Calculated properties

[DFT (PBEsol)] FeCo2 (space group P-3m1, trigonal): net magnetic moment μ = 1.90 μ_B/atom
[DFT (PBEsol)] Co (space group Fm-3m): net magnetic moment μ = 1.61 μ_B/atom [measured: saturation moment per atom 1.751 μB (fcc, extrapolated from measurements above the hcp-fcc transformation)]
[DFT (PBEsol)] (010) TiNbO4 surface (space group Pnc2, orthorhombic), d_slab = 4.7 Å: net magnetic moment μ = 0.00 μ_B/atom
[optB88-vdW] MoPtS3Se (space group Pm), sheet, 2 layers: net magnetic moment μ = 0.00 μ_B/atom
[DFT (PBEsol)] PtNi2 (space group P2_1/m, monoclinic): net magnetic moment μ = 0.53 μ_B/atom
[r2SCAN meta-GGA] (100) rutile vanadium dioxide surface, d_slab = 11.5 Å: net magnetic moment μ = 0.33 μ_B/atom
[rVV10] Fe2P2S3Se3 (space group Cm), sheet, 1 layer: net magnetic moment μ = 0.77 μ_B/atom
[r2SCAN meta-GGA] (0001) Mn3Sn surface (space group P6_3/mmc, hexagonal), d_slab = 4.2 Å: net magnetic moment μ = 2.67 μ_B/atom
[DFT (PBEsol)] (11-20) Cd2Mn3Te5 surface (space group R3m, rhombohedral), d_slab = 4.5 Å (remark: not the ground state): net magnetic moment μ = 1.50 μ_B/atom
[DFT (PBEsol)] (010) CoPtNi surface (space group Imm2, orthorhombic), d_slab = 7.2 Å: net magnetic moment μ = 1.02 μ_B/atom
[DFT (PBEsol)] europium telluride (EuTe) (space group Fm-3m, cubic), (001) face, d_slab = 12.7 Å: net magnetic moment μ = 3.49 μ_B/atom
[DFT (PBEsol)] Mn2PdNi (space group P4/mmm), (110) surface, 4.1 Å film: net magnetic moment μ = 2.23 μ_B/atom